First-principles data

TiTaNb2N4 (P3m1), Bi-for-Ta substitution, 1/4 substitution by r2SCAN+SOC → density of states within about 0.4 eV of the Fermi level 0.307 states/eV per atom
Mn3Fe4 (R-3m), Co-for-Fe substitution (next to 1 Fe and 7 Mn), 6.25% Co-doped by DFT (PBEsol) → density of states within about 0.4 eV of the Fermi level 1.258 states/eV per atom, spin polarisation near the Fermi level 39.06 %, net spin moment of the cell 44.64 μB, largest spin moment on one atom 1.995 μB
ordered Ge1.5Si1.5C (P3m1), Al-for-Si substitution (site 2 of 3), 1/12 substitution by GFN1-xTB (tight binding) → density of states within about 0.4 eV of the Fermi level 0.157 states/eV per atom
ordered Si0.5Ge0.25Sn0.25 (P3m1), Bi-for-Sn substitution (next to 3 Ge and 1 Si), 25% Bi-doped by DFT (PBE) (remark: doubtful) → density of states within about 0.4 eV of the Fermi level 0.237 states/eV per atom
TiZnTe4 (P2/m) by DFT (r2SCAN) → density of states within about 0.4 eV of the Fermi level 0.415 states/eV per atom
AgCuAl (P3m1) by DFT (PBEsol) (remark: doubtful: the k-mesh, or the interpolation on it, may be too coarse) → density of states within about 0.4 eV of the Fermi level 0.298 states/eV per atom
RuPd4AlI2 (I4/mmm), neutral I vacancy, 32 atoms/cell by DFT (PBE) → density of states within about 0.4 eV of the Fermi level 0.752 states/eV per atom
B2 rhodium aluminide (Pm-3m), Ga-for-Rh substitution, 1/16 substitution by DFT-LDA → density of states within about 0.4 eV of the Fermi level 0.375 states/eV per atom
Ta8C5 (R-3m), neutral Ta vacancy (3-fold site), 26 atoms/cell by DFT (PBE) → density of states within about 0.4 eV of the Fermi level 0.433 states/eV per atom
rock-salt tantalum carbide (Fm-3m), neutral O interstitial defect, 32 atoms/cell by DFT (PBE) → density of states within about 0.4 eV of the Fermi level 0.303 states/eV per atom
ordered Sn0.5Ge0.5Se2 (P-3m1), neutral Se vacancy (next to 3 Ge), 24 atoms/cell by PBE+D3(BJ) → density of states within about 0.4 eV of the Fermi level 0.289 states/eV per atom
Co3NiSi8 (Cmmm), neutral O interstitial, 24-atom cell by AM05 → density of states within about 0.4 eV of the Fermi level 0.230 states/eV per atom
CuAl3 (P4/mmm), Cd-for-Al substitution (next to 12 Al), 1/24 substitution by DFT (PBEsol) → density of states within about 0.4 eV of the Fermi level 0.350 states/eV per atom
TiPt3Si4 (Pm), Ge-for-Si substitution (site 2 of 4), 1/16 substitution by DFT (PBE) → density of states within about 0.4 eV of the Fermi level 0.505 states/eV per atom
CSi2 (P3m1) by DFT (PBE) → density of states within about 0.4 eV of the Fermi level 0.218 states/eV per atom
ordered In0.5Ga0.5AlSe3 (R3), neutral antisite Ga on the Al sublattice (site 2 of 2), 40 atoms/cell by DFT (PBE) (remark: doubtful) → density of states within about 0.4 eV of the Fermi level 0.026 states/eV per atom
Ta4WC5 (Immm) by DFT (PBEsol) → density of states within about 0.4 eV of the Fermi level 0.355 states/eV per atom
YB6 (yttrium hexaboride) (Pm-3m), neutral C interstitial defect, 28 atoms/cell by WC → density of states within about 0.4 eV of the Fermi level 0.116 states/eV per atom
Fe2CoAl (P4/mmm), neutral N interstitial, 32-atom cell by DFT (r2SCAN) → density of states within about 0.4 eV of the Fermi level 0.620 states/eV per atom, spin polarisation near the Fermi level -44.83 %, net spin moment of the cell 48.07 μB, largest spin moment on one atom 2.724 μB
Nb3Ir (Pm-3n), neutral antisite Nb on the Ir sublattice, 32 atoms/cell by BLYP → density of states within about 0.4 eV of the Fermi level 0.835 states/eV per atom
ZrTa2C3 (Pmmm) by DFT-LDA → density of states within about 0.4 eV of the Fermi level 0.297 states/eV per atom
TaWSi2C4 (P3m1), B-for-C substitution (next to 3 Si and 1 Ta), 1/16 substitution by DFT (r2SCAN) → density of states within about 0.4 eV of the Fermi level 0.327 states/eV per atom
ZrTi2N3 (P-3m1), neutral H interstitial, 24-atom cell by optB88-vdW → density of states within about 0.4 eV of the Fermi level 0.380 states/eV per atom
Ge7C (C2/m), neutral C vacancy, 32 atoms/cell by DFT-LDA → density of states within about 0.4 eV of the Fermi level 0.171 states/eV per atom
tetragonal perovskite PbVO3 by DFT-LDA → density of states within about 0.4 eV of the Fermi level 0.394 states/eV per atom, spin polarisation near the Fermi level 93.07 %, largest spin moment on one atom 1.064 μB
ordered HfS0.5SeTe0.5 (P3m1) by r2SCAN+D3(BJ)-ATM (remark: doubtful) → density of states within about 0.4 eV of the Fermi level 0.121 states/eV per atom
TaSiC2 (P63mc), In-for-Ta substitution, 1/8 substitution by DFT (r2SCAN) → density of states within about 0.4 eV of the Fermi level 0.299 states/eV per atom
Mo2Ta2CN3 (P3m1), neutral antisite Mo on the Ta sublattice (next to 6 N), 32 atoms/cell by DFT (PBE) → density of states within about 0.4 eV of the Fermi level 0.319 states/eV per atom
Mg4PbP2As2 (P4/mmm), neutral F interstitial defect, 36 atoms/cell by DFT (r2SCAN) (remark: doubtful) → density of states within about 0.4 eV of the Fermi level 0.490 states/eV per atom
epsilon-dititanium nitride, neutral Ti vacancy, 24 atoms/cell by DFT (r2SCAN) → density of states within about 0.4 eV of the Fermi level 0.556 states/eV per atom
NbTiSiGe (Pmmm) by optB88-vdW → density of states within about 0.4 eV of the Fermi level 0.528 states/eV per atom
Ti5Ga4 (P63/mcm) by WC → density of states within about 0.4 eV of the Fermi level 1.050 states/eV per atom